First-principles data

Calculations on single-layer Ga2Se3 with an α-In2Se3-type structure (at -2% biaxial strain, uniform polarization reversal at fixed lattice, starting with the fourfold metal below and sixfold above, s is the path length over all atoms) with r²SCAN+rVV10 (remark: not checked against measurements) yield a ΔV at s = 0.32 Å (vacuum above minus vacuum below) of -1.30 V, a ΔV at s = 0.63 Å (vacuum above minus vacuum below) of -1.18 V, a ΔV at s = 0.95 Å (vacuum above minus vacuum below) of -1.00 V, a ΔV at s = 1.23 Å (vacuum above minus vacuum below) of -0.78 V, a ΔV at s = 1.51 Å (vacuum above minus vacuum below) of -0.53 V and a ΔV at s = 1.9 Å (vacuum above minus vacuum below) of -0.22 V.